DFT results

rev-vdW-DF2 run on Hf(HCl)(NH)Cl3 on the Hf/N-terminated (100) surface of HfN (remark: some starts fell apart, so it may be short-lived) finished: d_Hf–N of the adsorbed species = 1.99 angstrom, d_N–H of the adsorbed species = 1.02 angstrom